With r²SCAN+U, we obtain for Cu5MgCo12O24 in I-4m2 a theoretical density of 6.12 g cm⁻³ and a signed distance to the hull of all other phases (positive above) of 3 meV atom⁻¹.